O-vacancy defect near the interface of an amorphous SiO2 film on amorphous InGaZnO4 (model #2), 1.8 Å from interface 2 in a-SiO2, coordinated by 1 In and 1 Si by HISS (remark: one site in one model; one charge is only metastable; not converged with the cell's size; the same calculation in HSE06 missed its lab check) → +2/+1 trap level above the valence band edge of amorphous InGaZnO4 3.95 eV